With DFT (r2SCAN), we obtain for ScCrS3 (R3c) a maximum magnetic moment on an individual atom of 2.77 μB, a saturation magnetic polarisation J_s of 0.37 T and a lowest energy among non-FM spin configurations, referenced to FM of 8 meV per magnetic atom.
Calculations on Cs2CuMnCl6 (C2/m) with r2SCAN+U+rVV10 (remark: the magnetic order is undecided) yield a maximum magnetic moment on an individual atom of 4.45 μB, a saturation magnetic polarisation J_s of 0.00 T and a lowest energy among non-FM spin configurations, referenced to FM of -7 meV per magnetic atom.